Neutral antisite Zr on the Pt sublattice in cubic ZrPtPdIn [F-43m] (supercell size: 32 atoms, reference: pure elements) was studied in DFT-PBEsol, where its formation energy E_f equals 2.1 eV.

Within hybrid DFT (HSE06), a neutral Te-site vacancy in tetragonal Cu2MoTe4 [I-4] (supercell size: 35 atoms, reference: pure elements) (remark: doubtful: it includes the strain energy of another functional's geometry) is found to have a formation energy E_f of 2.4 eV.

Within optB86b-vdW, neutral O in an interstitial position in tetragonal Zn4S3Te [P-4m2] (supercell size: 32 atoms, reference: pure elements) (remark: doubtful: it includes the strain energy of another functional's geometry) is found to have a formation energy E_f of -0.6 eV.

Within optPBE-vdW, a neutral Mn-site vacancy in a sheet of Mg2MnI6 (supercell size: 36 atoms, reference: pure elements) (remark: doubtful: it includes the strain energy of another functional's geometry) is found to have a formation energy E_f of 2.4 eV.

Within PET-OMat-S (machine-learned potential), a neutral Te-site vacancy (site 1 of 3) in trigonal Ti2MnTe6 [P-3m1] (supercell size: 36 atoms, reference: pure elements) (remark: doubtful: it includes the strain energy of another functional's geometry) is found to have a formation energy E_f of 1.1 eV.

Within hybrid DFT (HSE06), neutral antisite In on the As sublattice (next to 4 Al) in orthorhombic InGa2Al3As6 [Pmm2] (supercell size: 24 atoms, reference: pure elements) (remark: doubtful: it includes the strain energy of another functional's geometry) is found to have a formation energy E_f of 3.9 eV.

Within DFT (LDA), a neutral S-site vacancy (next to 6 Pb) in orthorhombic MgPb3S2Se2 [Pmm2] (supercell size: 32 atoms, reference: pure elements) (remark: doubtful: it includes the strain energy of another functional's geometry) is found to have a formation energy E_f of 2.5 eV.

A neutral Lu vacancy in LuH2O2Cl [P21/m] (24-atom cell, from the pure elements) was studied in WC (remark: doubtful: it includes the strain energy of another functional's geometry), where its formation energy E_f equals 13.5 eV.

Within DFT (r2SCAN), a neutral Al-site vacancy in tetragonal Fe5GaAl2 [I4/mmm] (supercell size: 32 atoms, reference: pure elements) (remark: doubtful: it relaxed to a cell whose proportions differ from the given one's by over 8%) is found to have a formation energy E_f of 2.0 eV.

Within DFT-PBEsol, a neutral N-site vacancy (next to 3 Ta and 3 W) in trigonal Ta2WCN2 [P3m1] (supercell size: 24 atoms, reference: pure elements) is found to have a formation energy E_f of 4.6 eV.

Within MACE-MPA-0 (machine-learned potential), a neutral Ge vacancy (site 5 of 11) in Ge11SiC4 [Pm] (48-atom cell, from the pure elements) is found to have a formation energy E_f of -0.2 eV.

Within DFT-PBEsol, a neutral O vacancy (4-fold site) in BiRu3O6 [R3] (30-atom cell, from the pure elements) is found to have a formation energy E_f of 2.3 eV.

Within r²SCAN+SOC, a neutral La-site vacancy (9-fold site) in tetragonal La8Sn5P [I-4] (supercell size: 28 atoms, reference: pure elements) (remark: doubtful: it includes the strain energy of another functional's geometry) is found to have a formation energy E_f of 2.5 eV.

Within MACE-MPA-0 (machine-learned potential), a neutral Nb vacancy in HfNbO4 [P-421m] (24-atom cell, from the pure elements) is found to have a formation energy E_f of 3.9 eV.

Neutral antisite Ta on the Sb sublattice in tetragonal Ti2TaSb [P42/mmc] (supercell size: 32 atoms, reference: pure elements) was studied in rev-vdW-DF2 (remark: doubtful: it includes the strain energy of another functional's geometry), where its formation energy E_f equals 0.3 eV.

Within DFT (r2SCAN), a neutral O vacancy (next to 2 Cr and 4 Mg) in Mg6CrNiO8 [P4/mmm] (32-atom cell, from the pure elements) is found to have a formation energy E_f of 6.0 eV.

Within PET-MAD-S 1.6 (machine-learned potential), neutral antisite Pt on the In sublattice in cubic ZrPtIn [F-43m] (supercell size: 24 atoms, reference: pure elements) is found to have a formation energy E_f of 0.7 eV.

Within hybrid DFT (HSE06), neutral He in an interstitial position in monoclinic Ru5Rh7 [P2/m] (in the ruthenium-rich limit, using a cell of 24 atoms) (remark: doubtful: it includes the strain energy of another functional's geometry) is found to have a formation energy E_f of 5.1 eV.

Within r²SCAN+SOC, a neutral Al vacancy (site 1 of 2) in PdAl3 [Pnma] (32-atom cell, Pd-rich) (remark: doubtful: it includes the strain energy of another functional's geometry) is found to have a formation energy E_f of 0.5 eV.

Neutral antisite Ge on the S sublattice (site 1 of 2) in trigonal Sn3GeS2Se6 [P3m1] (supercell size: 36 atoms, reference: pure elements) was studied in HSE06+D3(BJ) (remark: doubtful: it includes the strain energy of another functional's geometry), where its formation energy E_f equals 3.2 eV.

A neutral Sc-site vacancy in tetragonal Sc2HfPt9 [P4/mmm] (supercell size: 24 atoms, reference: pure elements) was studied in r²SCAN-L (remark: doubtful: it includes the strain energy of another functional's geometry), where its formation energy E_f equals 5.0 eV.

Within MACE-MPA-0 (machine-learned potential), a neutral O-site vacancy (site 1 of 9) in monoclinic GaAlO3 [Cm] (supercell size: 30 atoms, reference: pure elements) is found to have a formation energy E_f of 5.2 eV.

Within MACE-MPA-0 (machine-learned potential), a neutral Te-site vacancy (site 1 of 2) in rhombohedral Cd5Zn3S6Te2 [R3m] (supercell size: 48 atoms, reference: pure elements) is found to have a formation energy E_f of 0.4 eV.

Neutral C in an interstitial position in tetragonal ScPd5Te [P4/mmm] (supercell size: 28 atoms, reference: pure elements) was studied in AM05 (remark: doubtful: it includes the strain energy of another functional's geometry), where its formation energy E_f equals 2.8 eV.

Neutral antisite K on the Na sublattice in tetragonal KNaS [P4/nmm] (supercell size: 24 atoms, reference: pure elements) was studied in DFT-PBEsol, where its formation energy E_f equals 0.5 eV.

A neutral Sc vacancy in Sc3Ir2In3 [P-62m] (24-atom cell, from the pure elements) was studied in DFT (r2SCAN) (remark: doubtful), where its formation energy E_f equals 3.9 eV.

A neutral Nb vacancy in Rb3NbSeTe3 [R3m] (32-atom cell, from the pure elements) was studied in hybrid DFT (HSE06) (remark: doubtful: it includes the strain energy of another functional's geometry), where its formation energy E_f equals 3.2 eV.

Within DFT-PBEsol, a neutral Al-site vacancy (next to 4 Cu and 4 Ni) in orthorhombic Ni3CuAl4 [Pmmm] (supercell size: 32 atoms, reference: pure elements) is found to have a formation energy E_f of 1.9 eV.

Neutral antisite Zr on the Sb sublattice in hexagonal Zr4AlC2Sb [P-6m2] (supercell size: 32 atoms, reference: pure elements) was studied in optB88-vdW (remark: doubtful: it includes the strain energy of another functional's geometry), where its formation energy E_f equals 1.4 eV.

Neutral antisite P on the Te sublattice (site 2 of 2) in rhombohedral La8P3NTe4 [R-3m] (supercell size: 32 atoms, reference: pure elements) was studied in PET-OMat-S (machine-learned potential), where its formation energy E_f equals 0.3 eV.

Neutral antisite Cd on the Zn sublattice (site 3 of 5) in monoclinic Cd3Zn5S5Se3 [Cm] (supercell size: 32 atoms, reference: pure elements) was studied in DFT-PBEsol, where its formation energy E_f equals 0.3 eV.

Within PET-OMat-S (machine-learned potential), a neutral In-site vacancy (site 3 of 3) in tetragonal Ba2In4GeSn3 [P-4m2] (supercell size: 30 atoms, reference: pure elements) is found to have a formation energy E_f of 0.3 eV.